DFT results

We ran harmonic transition-state theory on rev-vdW-DF2 on the reaction SiH2F* → SiH2* + F* on Mo(110) (remark: this method missed its lab check on barriers) and found that its lg(k_fwd/s⁻¹) at 200 °C is 3.6, its lg(k_fwd/s⁻¹) at 300 °C is 5.1, its lg(k_fwd/s⁻¹) at 400 °C is 6.2 and its log₁₀(k_−1/s⁻¹), reverse step, per site with θ = 1 for each reacting adsorbate, T = 300 °C is 6.6.
When C2H5(ads) → CH3(ads) + CH2(ads) on NbSi2(10-12) with Si termination is calculated with harmonic transition-state theory on r2SCAN+rVV10//rev-vdW-DF2 (remark: the same calculation in rev-vdW-DF2 missed its lab check on barriers; the surface itself rearranges), the lg(k_fwd/s⁻¹) at 200 °C is -6.2, the lg(k_fwd/s⁻¹) at 300 °C is -2.8, the lg(k_fwd/s⁻¹) at 400 °C is -0.4 and the log₁₀(k_−1/s⁻¹), reverse step, per site with θ = 1 for each reacting adsorbate, T = 300 °C is -5.7.
We ran harmonic transition-state theory on optB88-vdW//rev-vdW-DF2 on the reaction BH2N(C(CH3)(NCH(CH3)2))(CH(CH3)2)* → BHN(C(CH3)(NCH(CH3)2))(CH(CH3)2)* + H* on Cu(111) (remark: the same calculation in rev-vdW-DF2 missed its lab check on barriers) and found that its lg(k_fwd/s⁻¹) at 200 °C is 6.7, its lg(k_fwd/s⁻¹) at 300 °C is 7.8, its lg(k_fwd/s⁻¹) at 400 °C is 8.7, its log₁₀(k_−1/s⁻¹), reverse step, per site with θ = 1 for each reacting adsorbate, T = 300 °C is 10.5 and its log10 of the reactive sticking probability at 300 °C is -2.4.
When the elementary step Me-amd_ads + H2O_ads → HMe-amd_ads + OH_ads on the (111) facet of Ni (HMe-amd: N,N'-dimethylacetamidine, Me-amd: N,N'-dimethylacetamidinate) is calculated with harmonic transition-state theory on r2SCAN+rVV10//rev-vdW-DF2 (remark: the same calculation in rev-vdW-DF2 missed its lab check on barriers), the log10(k_f/s⁻¹) at 200 °C, per site at unit coverages is 7.6, the log10(k_f/s⁻¹) at 300 °C, per site at unit coverages is 8.0, the log10(k_f/s⁻¹) at 400 °C, per site at unit coverages is 8.3 and the log₁₀(k_−1/s⁻¹), reverse step, per site with θ = 1 for each reacting adsorbate, T = 300 °C is 8.6.
When dissociation of adsorbed SiF4 into SiF3* and F* on Si-terminated C54 TiSi2(111) is calculated with harmonic transition-state theory on r2SCAN+rVV10//rev-vdW-DF2 (remark: the same calculation in rev-vdW-DF2 missed its lab check on barriers; DFT didn't follow the whole path), the lg(k_fwd/s⁻¹) at 200 °C is 3.0, the lg(k_fwd/s⁻¹) at 300 °C is 4.5, the lg(k_fwd/s⁻¹) at 400 °C is 5.6, the log₁₀(k_−1/s⁻¹), reverse step, per site with θ = 1 for each reacting adsorbate, T = 300 °C is 4.4 and the log10 of the reactive sticking probability at 300 °C is -8.6.
When the reaction CoCl2* + SiI3* → CoCl* + SiClI3* on Co/Si-terminated CoSi(100) is calculated with harmonic transition-state theory on rev-vdW-DF2 (remark: this method missed its lab check on barriers; only an estimate, as no saddle converged; further bonds break past the saddle), the log10(k_f/s⁻¹) at 200 °C, per site at unit coverages is 5.8, the log10(k_f/s⁻¹) at 300 °C, per site at unit coverages is 7.0 and the log10(k_f/s⁻¹) at 400 °C, per site at unit coverages is 7.9.
When the reaction Sc(Cp)* → Sc(cyclo[CCHCHCHCH])* + H* on Al/Sc-terminated Al3Sc(111) precovered with 13.8 Al per nm² (A = 1.16 nm²) is calculated with harmonic transition-state theory on r2SCAN+rVV10//rev-vdW-DF2 (remark: the same calculation in rev-vdW-DF2 missed its lab check on clean surfaces' barriers), the lg(k_fwd/s⁻¹) at 200 °C is -3.8, the lg(k_fwd/s⁻¹) at 300 °C is -1.0 and the lg(k_fwd/s⁻¹) at 400 °C is 1.0.
We ran harmonic transition-state theory on optB88-vdW//rev-vdW-DF2 on scission of surface-bound IrH(PF3)4 into surface-bound IrH(PF3)3 and PF3 on Ir(111) (remark: the same calculation in rev-vdW-DF2 missed its lab check on barriers; no saddle, as the path falls straight to the products; further bonds break past the saddle) and found that its lg(k_fwd/s⁻¹) at 200 °C is 9.9, its lg(k_fwd/s⁻¹) at 300 °C is 10.2, its lg(k_fwd/s⁻¹) at 400 °C is 10.4, its log₁₀(k_−1/s⁻¹), reverse step, per site with θ = 1 for each reacting adsorbate, T = 300 °C is -16.7 and its log10 of the reactive sticking probability at 300 °C is -0.4.
When MoO2Cl* → MoO2* + Cl* on the Mo/Si-terminated (110) surface of tetragonal MoSi2 is calculated with harmonic transition-state theory on r2SCAN+rVV10//rev-vdW-DF2 (remark: the same calculation in rev-vdW-DF2 missed its lab check on barriers; the barrier may be too low, as DFT didn't follow the whole path; the saddle is mainly another motion than the bond's breaking), the lg(k_fwd/s⁻¹) at 200 °C is 3.0, the lg(k_fwd/s⁻¹) at 300 °C is 4.7, the lg(k_fwd/s⁻¹) at 400 °C is 5.9 and the log₁₀(k_−1/s⁻¹), reverse step, per site with θ = 1 for each reacting adsorbate, T = 300 °C is 4.5.
We ran harmonic transition-state theory on optB88-vdW//rev-vdW-DF2 on the reaction CH3CHOH* → CH2CHOH* + H* on Ru(0001) (remark: the same calculation in rev-vdW-DF2 missed its lab check on barriers) and found that its lg(k_fwd/s⁻¹) at 200 °C is 8.5, its lg(k_fwd/s⁻¹) at 300 °C is 9.3, its lg(k_fwd/s⁻¹) at 400 °C is 9.9 and its log₁₀(k_−1/s⁻¹), reverse step, per site with θ = 1 for each reacting adsorbate, T = 300 °C is 5.9.
When the reaction IrCl* + H* → Ir* + HCl* on Al/Ir-terminated IrAl(110) is calculated with harmonic transition-state theory on optB88-vdW//rev-vdW-DF2 (remark: the same calculation in rev-vdW-DF2 missed its lab check on barriers), the log10(k_f/s⁻¹) at 200 °C, per site at unit coverages is -7.7, the log10(k_f/s⁻¹) at 300 °C, per site at unit coverages is -4.0, the log10(k_f/s⁻¹) at 400 °C, per site at unit coverages is -1.3 and the log₁₀(k_−1/s⁻¹), reverse step, per site with θ = 1 for each reacting adsorbate, T = 300 °C is 11.7.
When the reaction PH* → H* + P* on Co(0001) is calculated with harmonic transition-state theory on RPBE//rev-vdW-DF2 (remark: the path may rise further; only an estimate, as no saddle converged), the lg(k_fwd/s⁻¹) at 200 °C is 11.9, the lg(k_fwd/s⁻¹) at 300 °C is 12.2, the lg(k_fwd/s⁻¹) at 400 °C is 12.3 and the log₁₀(k_−1/s⁻¹), reverse step, per site with θ = 1 for each reacting adsorbate, T = 300 °C is 8.0.
We ran harmonic transition-state theory on RPBE//rev-vdW-DF2 on the dissociation of adsorbed CH3N into adsorbed CH3 and N on the Co/Si-terminated CoSi2(110) surface and found that its lg(k_fwd/s⁻¹) at 200 °C is -12.9, its lg(k_fwd/s⁻¹) at 300 °C is -8.4, its lg(k_fwd/s⁻¹) at 400 °C is -5.2 and its log₁₀(k_−1/s⁻¹), reverse step, per site with θ = 1 for each reacting adsorbate, T = 300 °C is -2.4.
We ran harmonic transition-state theory on r2SCAN+rVV10//rev-vdW-DF2 on the surface step AlH(acac)* → AlH* + acac* on the Rh(111) surface (acac: acetylacetonate) (remark: the same calculation in rev-vdW-DF2 missed its lab check on barriers; the slab's lower magnetic state isn't used) and found that its lg(k_fwd/s⁻¹) at 200 °C is -5.7, its lg(k_fwd/s⁻¹) at 300 °C is -2.8, its lg(k_fwd/s⁻¹) at 400 °C is -0.7 and its log₁₀(k_−1/s⁻¹), reverse step, per site with θ = 1 for each reacting adsorbate, T = 300 °C is 10.5.
We ran harmonic transition-state theory on r2SCAN+rVV10//rev-vdW-DF2 on the conversion of adsorbed Al(C2H5)2 and adsorbed TiCl4 into adsorbed Al(C2H5)2Cl and adsorbed TiCl3 on Al-terminated Al3Ti(110) (remark: the same calculation in rev-vdW-DF2 missed its lab check on barriers; may include the slab's own magnetism) and found that its log10(k_f/s⁻¹) at 200 °C, per site at unit coverages is 7.1, its log10(k_f/s⁻¹) at 300 °C, per site at unit coverages is 8.1, its log10(k_f/s⁻¹) at 400 °C, per site at unit coverages is 8.8 and its log₁₀(k_−1/s⁻¹), reverse step, per site with θ = 1 for each reacting adsorbate, T = 300 °C is 10.2.
We ran harmonic transition-state theory on RPBE//rev-vdW-DF2 on splitting of chemisorbed CH3C(CH2)CH3 into adsorbed CH3C(CH2)CH2 and a hydrogen adatom on Si-terminated Mo3Si(110) (remark: the reactant is unbound in this method, so this means little) and found that its lg(k_fwd/s⁻¹) at 200 °C is 6.0, its lg(k_fwd/s⁻¹) at 300 °C is 7.0 and its lg(k_fwd/s⁻¹) at 400 °C is 7.7.
We ran harmonic transition-state theory on optB88-vdW//rev-vdW-DF2 on the dissociation of adsorbed CH3CH(CH3)NC(CH2)NCH(CH3)CH3 into adsorbed CH3CH(CH3)NC(CH2)NC(CH3)CH3 and H on the Ni/Si-terminated NiSi(111) surface (remark: the same calculation in rev-vdW-DF2 missed its lab check on barriers; the barrier may be too low, as DFT didn't follow the whole path) and found that its lg(k_fwd/s⁻¹) at 200 °C is 1.5, its lg(k_fwd/s⁻¹) at 300 °C is 3.4, its lg(k_fwd/s⁻¹) at 400 °C is 4.7 and its log₁₀(k_−1/s⁻¹), reverse step, per site with θ = 1 for each reacting adsorbate, T = 300 °C is 3.1.
We ran harmonic transition-state theory on optB88-vdW//rev-vdW-DF2 on Ta(CH3)3(ads) → Ta(CH3)2(ads) + CH3(ads) on Al3Ta(110) with Al termination (remark: the same calculation in rev-vdW-DF2 missed its lab check on barriers; the saddle has no imaginary mode on a rigid slab) and found that its lg(k_fwd/s⁻¹) at 200 °C is 7.4, its lg(k_fwd/s⁻¹) at 300 °C is 8.5, its lg(k_fwd/s⁻¹) at 400 °C is 9.2 and its log₁₀(k_−1/s⁻¹), reverse step, per site with θ = 1 for each reacting adsorbate, T = 300 °C is 6.8.
We ran harmonic transition-state theory on r2SCAN+rVV10//rev-vdW-DF2 on the reaction CH3NH* → CH2NH* + H* on Si-terminated ZrSi2(021) (axes c < a < b) (remark: the same calculation in rev-vdW-DF2 missed its lab check on barriers) and found that its lg(k_fwd/s⁻¹) at 200 °C is -1.5, its lg(k_fwd/s⁻¹) at 300 °C is 1.0, its lg(k_fwd/s⁻¹) at 400 °C is 2.7 and its log₁₀(k_−1/s⁻¹), reverse step, per site with θ = 1 for each reacting adsorbate, T = 300 °C is 4.5.
When the reaction Hf(N(CH3)2)* + H* → Hf* + HN(CH3)2* on Si-terminated HfSi(210) (axes b < c < a) is calculated with harmonic transition-state theory on rev-vdW-DF2 (remark: this method missed its lab check on barriers; a lower minimum lies just before the saddle; only an estimate, as no saddle converged), the log10(k_f/s⁻¹) at 200 °C, per site at unit coverages is -2.5, the log10(k_f/s⁻¹) at 300 °C, per site at unit coverages is 0.2 and the log10(k_f/s⁻¹) at 400 °C, per site at unit coverages is 2.1.
We ran harmonic transition-state theory on r2SCAN+rVV10//rev-vdW-DF2 on the dissociation of adsorbed C2H5 into adsorbed C2H4 and H on the N/Ti-terminated TiN(100) surface (remark: the same calculation in rev-vdW-DF2 missed its lab check on barriers) and found that its lg(k_fwd/s⁻¹) at 200 °C is 0.1, its lg(k_fwd/s⁻¹) at 300 °C is 2.4, its lg(k_fwd/s⁻¹) at 400 °C is 4.0 and its log₁₀(k_−1/s⁻¹), reverse step, per site with θ = 1 for each reacting adsorbate, T = 300 °C is 9.3.
When the reaction CH2NC* → CH2* + CN* on N-terminated ε-TaN(10-11) is calculated with harmonic transition-state theory on r2SCAN+rVV10//rev-vdW-DF2 (remark: the same calculation in rev-vdW-DF2 missed its lab check on barriers), the lg(k_fwd/s⁻¹) at 200 °C is 4.3, the lg(k_fwd/s⁻¹) at 300 °C is 5.9, the lg(k_fwd/s⁻¹) at 400 °C is 7.1 and the log₁₀(k_−1/s⁻¹), reverse step, per site with θ = 1 for each reacting adsorbate, T = 300 °C is -4.0.
We ran harmonic transition-state theory on optB88-vdW//rev-vdW-DF2 on the reaction Al(Me-amd)Cl2* → Al(Me-amd)Cl* + Cl* on Al/Co-terminated CoAl(110) (Me-amd: N,N'-dimethylacetamidinate) (remark: the same calculation in rev-vdW-DF2 missed its lab check on barriers; close to its periodic image, so may depend on the cell's size) and found that its lg(k_fwd/s⁻¹) at 200 °C is 10.2, its lg(k_fwd/s⁻¹) at 300 °C is 10.6, its lg(k_fwd/s⁻¹) at 400 °C is 10.9, its log₁₀(k_−1/s⁻¹), reverse step, per site with θ = 1 for each reacting adsorbate, T = 300 °C is 7.1 and its log10 of the reactive sticking probability at 300 °C is 0.0.
We ran harmonic transition-state theory on rev-vdW-DF2 on the reaction Rh(C2H4)(Cp)* → Rh(C2H4)* + (Cp)* on Al/Rh-terminated RhAl(110) (remark: this method missed its lab check on barriers) and found that its lg(k_fwd/s⁻¹) at 200 °C is 9.7, its lg(k_fwd/s⁻¹) at 300 °C is 10.5, its lg(k_fwd/s⁻¹) at 400 °C is 11.0 and its log₁₀(k_−1/s⁻¹), reverse step, per site with θ = 1 for each reacting adsorbate, T = 300 °C is 9.9.
We ran harmonic transition-state theory on optB88-vdW//rev-vdW-DF2 on the reaction O2* → 2 O* on Ni-terminated δ-Ni2Si(100) (axes b < a < c) (remark: the same calculation in rev-vdW-DF2 missed its lab check on barriers; it probably has a faster way to split) and found that its lg(k_fwd/s⁻¹) at 200 °C is 12.3, its lg(k_fwd/s⁻¹) at 300 °C is 12.5, its lg(k_fwd/s⁻¹) at 400 °C is 12.6, its log₁₀(k_−1/s⁻¹), reverse step, per site with θ = 1 for each reacting adsorbate, T = 300 °C is -18.8 and its log10 of the reactive sticking probability at 300 °C is 0.0.
When the decomposition of adsorbed Al(CH3CH(CH2)CH3)F2 to adsorbed AlF2 and CH3CH(CH2)CH3 on aluminum-terminated RuAl(100) is calculated with harmonic transition-state theory on r2SCAN+rVV10//rev-vdW-DF2 (remark: the same calculation in rev-vdW-DF2 missed its lab check on barriers), the lg(k_fwd/s⁻¹) at 200 °C is -4.7, the lg(k_fwd/s⁻¹) at 300 °C is -1.6, the lg(k_fwd/s⁻¹) at 400 °C is 0.6, the log₁₀(k_−1/s⁻¹), reverse step, per site with θ = 1 for each reacting adsorbate, T = 300 °C is 7.8 and the log10 of the reactive sticking probability at 300 °C is 0.0.
When the reaction AlHF2* → AlHF* + F* on Al/Ni-terminated NiAl(110) is calculated with harmonic transition-state theory on RPBE//rev-vdW-DF2, the lg(k_fwd/s⁻¹) at 200 °C is 4.8, the lg(k_fwd/s⁻¹) at 300 °C is 6.3, the lg(k_fwd/s⁻¹) at 400 °C is 7.4, the log₁₀(k_−1/s⁻¹), reverse step, per site with θ = 1 for each reacting adsorbate, T = 300 °C is 11.9 and the log10 of the reactive sticking probability at 300 °C is -0.2.
When Al–ligand bond cleavage in Al(N(CH3)2)(CH3)* yielding Al(CH3)* + N(CH3)2* on the Al-terminated γ-TiAl (110) facet is calculated with harmonic transition-state theory on r2SCAN+rVV10//rev-vdW-DF2 (remark: the same calculation in rev-vdW-DF2 missed its lab check on barriers; the slab's lower magnetic state isn't used), the lg(k_fwd/s⁻¹) at 200 °C is 4.9, the lg(k_fwd/s⁻¹) at 300 °C is 6.3, the lg(k_fwd/s⁻¹) at 400 °C is 7.4 and the log₁₀(k_−1/s⁻¹), reverse step, per site with θ = 1 for each reacting adsorbate, T = 300 °C is 7.9.